First-principles data

LC-ωPBE-D3(BJ)/SMD//B3LYP-D4 predicts that peroxyacetic acid oxidation of the Ge-Ge bond in GeH(GeH$_3$)(SiH$_3$)-GeH$_3$, a cluster model of SiGe, in water (microsolvated by 3 additional waters, 1 mol/L etchant, concerted oxidation) (remark: this method missed its lab check; the change with temperature is unreliable; B3LYP-D4 and ωB97M-V disagree, so the saddle may be misplaced; ωB97M-V's barriers for Ge and SiGe are far above those from measured etch rates) has a log10 of the reaction rate per bond in 1/s from the Eyring equation at 80 °C with 1 M etchant of -14.5. rev-vdW-DF2 predicts that the reaction Al(Me-amd)Cl* → Al(Me-amd)* + Cl* on Al/Cu-terminated θ-CuAl2(101) (Me-amd: N,N'-dimethylacetamidinate) has an Al–Cl distance in the transition state, breaking bond of 3.09 Å, an imaginary frequency of the transition state (magnitude, rigid slab) of 59 cm⁻¹, a transition-state net Bader charge of the adsorbate of 0.16 e and a zero-point energy correction to the forward activation energy of -0.02 eV. HSE06 gives the Rh$_{\mathrm{Hf}}$ defect in ordered Hf$_{0.5}$Zr$_{0.5}$O$_2$ (No. 7) (total magnetization (μB): 1 for q = -2, 0 for q = -3, metastable minimum for q = -3) (remark: a lower electronic state was found; such energies were too low in their lab check) a Franck-Condon photoionization energy for electron release from charge -3 of 2.33 eV. HSE06 ΔSCF on r²SCAN+rVV10 geometries gives a Cl atom (bonded to Hf of the surface; accepting an H bond from O; Cl-surface Hf 2.56 Å) of reacted Si2Cl6 (split into Cl4Si2 (on O) and 2 × Cl (on Hf)) on hydroxylated monoclinic ($\bar{1}$11) HfO$_2$ with surface densities of 2.3 × 10¹⁴ cm⁻² terminal OH, 2.3 × 10¹⁴ cm⁻² bridging OH and 2.3 × 10¹⁴ cm⁻² H$_2$O (surface concentration Γ = 0.76 nm⁻²) (remark: its lab check passed, but had no case like this; other products may be lower) a binding energy E$_b$ of the chlorine 2p3/2 level with respect to the vacuum level of the surface without adsorbates (calibrated to one measured line) of 202.61 eV. HSE06 predicts that the H$_{\mathrm{i}}$-Fe$_{\mathrm{Ga}}$ associate in beta-Ga$_2$O$_3$ (charge 0, spin 2, on the Ga site with 6 O at a mean 2.00 Å, about C1 symmetry, nucleus: O with 3 Ga at 1.84 to 2.03 Å and 1 Fe at 2.17 Å, 2.17 Å from the atom with the most spin) has an isotropic ¹⁷O HFCC of -10.5 MHz, an axial component of the ¹⁷O hyperfine tensor, (A∥ − A$_{iso}$)/2 of -2.06 MHz, an atomic spin population (Voronoi partitioning) of 0.039 electrons, a l = 0 projected spin population in the atom's PAW sphere of 0.005 electrons and a p-projected spin magnetization within the atom's PAW sphere of 0.027 electrons. LAK on r²SCAN geometries gives an O atom (bonded to 2 In and 2 Zn; 2.96 Å from the defect) at an O vacancy holding one H (charge -1; as H on metal; the missing O was bonded to 1 In, 1 Ga and 1 Zn; nearest metals Zn at 1.7 Å, Ga at 1.7 Å, In at 2.3 Å, In at 2.8 Å and Zn at 3.2 Å) in amorphous In-Ga-Zn oxide (In:Ga:Zn = 2:1:3) (remark: such values missed their lab check; a learned potential made the glass; it may ionize in a larger cell; metals trap two of the electrons, and in HSE06 such forms are almost never as stable as charge +1) a ¹⁷O C_Q of -3.02 MHz. LC-ωPBE-D3(BJ)/SMD//B3LYP-D4 with no outer waters and a literature proton hydration energy predicts that the aqueous equilibrium [Ru(C2H8N2)2(H2O)2]³⁺ ⇌ [Ru(C2H8N2)2(OH)(H2O)]²⁺ + H⁺ (ligand, in any protonation state: ethylenediamine) (remark: the same calculation in ωB97M-V/SMD missed its lab check; the method's mean absolute error on like measurements is 4.1 log units) has a negative base-10 logarithm of the acid dissociation constant at 25 °C of 1.0. r²SCAN on HSE06 geometries gives the Hg$_{\mathrm{Si}}$ defect in 4H-SiC (No. 186) (4H polytype, charge +1, spin 3/2, on the hexagonal site of Si, about C3v symmetry, nucleus: Si with 4 C at 1.86 to 1.88 Å, 1.86 Å from the atom with the most spin, mean of 3 alike, the higher in isotropic coupling's size of 2 such) (remark: the isotropic part lacks core polarization) a ²⁹Si Fermi contact term of 5.71 MHz and an axial spin-dipolar term b of the ²⁹Si A-tensor (A∥ = a$_{iso}$ + 2b) of -0.35 MHz. rev-vdW-DF2 predicts that the reaction Co(tmeda)Cl2* → CoCl2* + tmeda* on Si-terminated CoSi2(111) precovered with 2.7 N(CH3)2 per nm² (1.49 nm² cell, tmeda: tetramethylethylenediamine) (remark: DFT didn't follow the whole path; further bonds break past the saddle) has a Co–N distance in the transition state, breaking bond of 3.38 Å, an imaginary frequency of the transition state (magnitude, rigid slab) of 75 cm⁻¹, a transition-state net Bader charge of the adsorbate of -0.89 e and a zero-point energy correction to the forward activation energy of -0.10 eV. optB88-vdW on rev-vdW-DF2 geometries gives an ordered monolayer of the amine C8H19N (R-NH2 → RNH2*, R = octyl) on bare (1$\bar{1}$02) surface of α-Al$_2$O$_3$ (4.11 × 10¹⁴ molecules/cm², 1 per cell) (remark: this kind of calculation missed its lab check; such changes were mostly too negative) a ΔWF upon coating (vacuum-level offset, band bending not included) of -2.20 eV. r²SCAN ΔSCF on r²SCAN+rVV10 geometries predicts that a Sb atom (in C2H6OSSb; bonded to O and S, and to O of the surface) of the adsorbed product of the step O-Sb(OEt)2* + H2S → O-Sb(OEt)(SH)* + EtOH (earlier: Sb(OEt)3 binds at O-H and loses OEt as EtOH) on SiO$_2$(101) (α-cristobalite, single SiOH: 4.9 nm⁻²) (surface concentration Γ = 0.61 nm⁻²) (remark: not checked against measurements; the product may have lower forms; less sure, as electrons probably drifted into a level that the hole pulls down) has a core-level Sb 3d5/2 binding-energy shift (relative to Sb bonded to 3 O in gaseous Sb(OEt)3) of 0.32 eV and a final-state (screening) part of the Sb 3d5/2 shift (relative to Sb bonded to 3 O in gaseous Sb(OEt)3) of -0.72 eV. PBEsol gives Mo_3 cluster on the clean m-WO$_3$(001) surface (unreacted with the surface) (remark: the same calculation in r2SCAN+rVV10 missed its lab check; may include a change of the surface itself; an atom lies within the surface; rests on an intact structure that is metastable against reacting with the surface) a flat-lying to heaped or upright conversion energy of -0.32 eV. DD-RSH-CAM gives interstitial Fe in rutile MgF2 (P42/mnm) (remark: a lower state may be missing; this method missed its lab check) a highest stable charge state of 3 e. ωB97M-V//ωB97X-D3(BJ) gives gaseous Cr(CO)3(NCMe) (name: (acetonitrile)tricarbonylchromium) (remark: not checked against measurements) an adiabatic electron affinity (AEA) of 1.48 eV. harmonic transition-state theory on rev-vdW-DF2 predicts that the reaction Al(CH3)* → Al* + CH3* on Al/Ir-terminated IrAl(110) precovered with 9.8 Al per nm² (supercell area of 1.02 nm²) (remark: this method missed its lab check on clean surfaces' barriers; the search may have missed a lower arrangement of the layer) has a 300 °C reverse rate constant per site at unit coverages, log10(k/s⁻¹) of 6.3. ωB97X-D3(BJ) gives the gas-phase oxidative addition MoHCp(CO)2 + N2H4 → MoH(NH2)2Cp(CO)2 an entropy change of the reaction at 298 K and 1 bar of -165.6 J/(mol K) and a zero-point vibrational energy contribution to the heat of reaction of -2.0 kJ mol⁻¹. r2SCAN predicts that the Si$_{\mathrm{Al}}$-Si$_{\mathrm{Al}}$ associate in AlAs (charge 0, Cs symmetry, local vibrational mode: the highest of 6 found about its light atoms) (remark: the defect has a further local mode, which wasn't calculated; may lie within the host's longitudinal optical band) has a modal KE fraction on the defect Si with the smaller d$_{min}$(Si–As) of 0.54, a normalized kinetic energy distribution (KED) weight in the mode for a neighboring As atom 2.34 Å away from the defect's Si of 0.06, a normalized kinetic energy distribution (KED) weight in the mode for a neighboring As atom 2.40 Å away from the defect's Si of 0.02, a kinetic energy distribution (KED) fraction for one aluminum atom in the vicinity of the defect of 0.02 and a θ from ⟨110⟩ of the mode eigenvector on the defect's Si with the shorter nearest-neighbor As distance of 16 degrees. harmonic transition-state theory on RPBE//rev-vdW-DF2 gives the reaction Hf(CH3)(Cp)* → Hf(Cp)* + CH3* on Hf/N-terminated HfN(100) a log₁₀ of the forward rate constant k$_f$ (s⁻¹) at 200 °C of 2.6, a log₁₀ of the forward rate constant k$_f$ (s⁻¹) at 300 °C of 4.4, a log₁₀ of the forward rate constant k$_f$ (s⁻¹) at 400 °C of 5.7 and a 300 °C reverse rate constant per site at unit coverages, log10(k/s⁻¹) of 5.3. harmonic transition-state theory on rev-vdW-DF2 predicts that SiH$_2$Cl$_2$(ads) → SiHCl$_2$(ads) + H(ads) on Si-terminated PtSi(011), axes b < a < c, at an Pt precoverage of 17.7 nm⁻² (supercell area of 1.58 nm²) (remark: this method missed its lab check on clean surfaces' barriers; an adsorbed state may be short-lived; it may split as it lands) has a log₁₀ of the forward rate constant k$_f$ (s⁻¹) at 200 °C of 12.1, a log₁₀ of the forward rate constant k$_f$ (s⁻¹) at 300 °C of 12.1 and a log₁₀ of the forward rate constant k$_f$ (s⁻¹) at 400 °C of 12.1. r²SCAN on r²SCAN+rVV10 geometries gives 2H-WSe2 (P63/mmc) with Tc on 4.17% of the W sites (6.7×10²⁰ cm⁻³) (bulk layered crystal, periodic array of neutral dopants, at the undoped r2SCAN+rVV10 lattice, site symmetry mm2, no spin-orbit coupling) (remark: not checked against measurements; another form is close in energy, and other methods may prefer it) an average minority-spin Tc d-level energy in the conduction band above the valence-band edge of 1.41 eV, a bottom of the minority-spin technetium d level in the conduction band above the valence band edge of 1.11 eV, a highest energy of the minority-spin Tc d-like states in the conduction band above the top of the valence band of 1.64 eV, a filling of the minority-spin CB level with Tc d character of 0.0 % and a percentage of the minority-spin Tc d level in the conduction band residing on the Tc atom of 30 %. r²SCAN-D4/SMD//B3LYP-D4 predicts that hydrolysis of the Si–Ge bond in the SiGe cluster model SiH$_2$(GeH$_3$)-GeH$_3$ by H2O in aqueous solution (1 extra explicit H2O, pure water, direct path, no adduct) (remark: this method missed its lab check; the change with temperature is unreliable; ωB97M-V's barriers for Ge and SiGe are far above those from measured etch rates) has a lg(k/s⁻¹) per bond from Eyring theory in pure H2O at 80 °C of -8.4 and a lg(k/s⁻¹) per bond from Eyring theory in pure H2O at 160 °C of -5.7. r²SCAN-D4//ωB97X-D3(BJ) predicts that Pt(CH$_3$)Cl(CO)$_2$ + Al(CH$_3$)$_3$ → Pt(CH$_3$)$_2$(CO)$_2$ + Al(CH$_3$)$_2$Cl (gas-phase ligand exchange) (remark: not checked against measurements) has a molar reaction enthalpy Δ$_r$H at T = 298 K of -73.0 kJ mol⁻¹. B3LYP-D4/C-PCM gives the first transition state in the aqueous oxidation of the Si-H bond of SiH3-H by H2O2 with F⁻ (3 further explicit waters, etchant at 1 mol/L, its parts already together, multistep oxidation; at this point: Si-O forms and 2 H transfers) a Si-H bond distance (bond to the leaving group) of 1.487 Å, a magnitude of the imaginary wavenumber of 181 cm⁻¹, a forming Si–O bond distance of 2.233 Å and an angle between the incoming and leaving groups at the reaction center of 76 degrees. rev-vdW-DF2 gives CF$_2$C(O)CHC(CF)O on the Al/Cu-terminated η2-CuAl(001) surface, with a the longest and b the shortest cell axis (remark: this method missed its lab check) an E$_f$ (vs. H$_2$O(g), CH$_4$(g), HF(g), H$_2$(g)) of 7.25 eV. DD-PBE0 on HSE06 geometries predicts that Fe on Ga's site next to Sc on Ga's site in wurtzite GaN (P63mc) (charge +1, spin 2, about C1 symmetry, nucleus: Sc with 4 N at 2.04 to 2.13 Å, part of the defect, 3.2 Å from the atom with the most spin) has an atomic spin population (Voronoi partitioning) of 0.004 electrons. r²SCAN+rVV10 gives the band of the skeletal bend at Ge bonded to three Ge and N (mixed with the motion of the slab's own bonds; torsion of CH3 bonded to N; one mode per cell) at the reacting site after the step SiMe3(NMe2) → SiMe3* + NMe2* on bare Ge(100), with buckled dimers (p(2×2)) (1.3 nm² cell) (remark: the product may have lower forms) an ω$_{harm}$ of 308 cm⁻¹ and a ν̃_harm with H replaced by ²H of 283 cm⁻¹. r²SCAN+rVV10//rev-vdW-DF2 predicts that the reaction AlCpI2* → AlI2* + (Cp)* on Al-terminated D023-ZrAl3(110) (remark: the same calculation in rev-vdW-DF2 missed its lab check) has an E$_a$ from the adsorbed reactant of 0.43 eV and an E$_{TS}$ relative to the gas-phase reactant of -2.00 eV. LAK on r²SCAN geometries gives an In atom (bonded to 5 O at 2.00 to 2.47 Å) in amorphous In-Zn oxide (In:Zn = 5:1) (defect-free, quenched sample 5) (remark: such values missed their lab check, which had only other elements; a learned potential made the glass) a ¹¹⁵In quadrupolar coupling constant C_Q of 253 MHz. HSE06 gives oxygen-vacancy–nitrogen complex near the interface of an amorphous HfO$_2$ film on amorphous In$_2$O$_3$ (0.0 Å deep in a-HfO$_2$, measured from interface 1) (remark: one site in one model; the defect moves or rebonds away from this site; includes a wider rearrangement of the stack; this method missed its lab check) a Fermi level above the amorphous In$_2$O$_3$ VBM at which charge states +4 and +3 have equal formation energy of 1.73 eV. r²SCAN+rVV10 gives Rh on Ga's site in GaAlSb2 (P-4m2) (an ordered alloy) (remark: this charge state isn't settled) a QTAIM charge of the Rh atom with the defect in the 0 charge state of -0.44 e and a QTAIM charge of the Rh atom with the defect in the -1 charge state of -0.47 e. r2SCAN predicts that the In$_{\mathrm{P}}$ defect in InP (charge -2, atom: In with 4 In at 2.61 to 2.62 Å, part of the defect) has a net Bader charge on In in the ground state of -0.15 e and a shift in the QTAIM atomic charge of In from its value in the defect-free crystal of -0.97 e. rev-vdW-DF2 predicts that the CH$_3$OH* → CH$_2$OH* + H* step on the (111) facet of Ir precovered with 1.9 hfac per nm² (1.61 nm² cell, hfac: hexafluoroacetylacetonate) (remark: not checked against measurements) has a surface reaction energy ΔE, each adsorbate in its own cell of 0.04 eV.